{"formula": "calcium hexafluorophosphate (Ca(PF6)2)", "sg": "P-4m2, no. 115", "case": "(001) surface plane", "xc": "r2SCAN+rVV10", "γ_surf [J/m^2]": 0.08}
{"formula": "LiAgSiS3", "sg": "Cc, no. 9", "xc": "HSE06", "computed smallest direct band-gap energy E_g,dir [eV]": 3.67}